Task: estimate the r²SCAN result for Hf₃GeN [Cmcm, orthorhombic].
Answer: density 12.82 g/cc, decomposition energy ΔEd (compound minus competing phases) -19 meV atom⁻¹, atomisation energy per atom 6.77 eV/atom and density of states at the Fermi level 0.40 per eV per atom

Q: What does r²SCAN give for MgRu₁₆Zn₂Si [C2/m, monoclinic]?
A: The net spin moment is 0.00 μ_B/atom.

Q: What does r²SCAN give for a (26-1)-oriented surface of Zr₂Ni₆Rh [C2/m, monoclinic]?
A: The work function φ is 4.10 eV.

Task: estimate the r2SCAN+rVV10 result for Si₄B₂O₁₁ [C2/m, monoclinic].
Answer: bulk elastic modulus 41 GPa

Q: What does HSEsol give for Cs₄Be₃As₂S₂ [Cccm, orthorhombic]?
A: The calculated min. direct gap is 1.93 eV, the calculated Eg (with SOC) is 1.89 eV, the density is 4.27 g/cc and the decomposition energy ΔEd (compound minus competing phases) is 77 meV atom⁻¹.

Task: estimate the r²SCAN result for a (011)-oriented surface of BiCuBr₄ [P-1, triclinic].
Answer: specific surface energy 0.12 J/m^2

Q: What does HSE06 give for W₂TeSe₃ [P6₃/mmc, hexagonal]?
A: The calculated min. direct gap is 1.56 eV.

Q: What does r2SCAN+rVV10 give for MgSnF₆ [R-3, rhombohedral]?
A: The E_f is -3.22 eV/atom.

Task: estimate the HSE06 result for BaSrO₂ [R-3m, rhombohedral].
Answer: calculated band gap Eg 4.00 eV

Q: What does r²SCAN give for BaLa12Mn3Al4S28 [P3] (remark: the magnetic order is undecided)?
A: The maximum on-site magnetic moment is 4.29 μ_B, the spontaneous magnetization is 0.05 T and the magnetic energy difference ΔE = E_other − EFM (lowest-energy other order) is -73 meV per magnetic atom.

Task: estimate the r2SCAN+U result for HgMnTeO6 [P312].
Answer: calculated band gap Eg 1.83 eV

Task: estimate the HSE06 result for KAg23GdAl7F48 [P1].
Answer: calculated band gap Eg 3.28 eV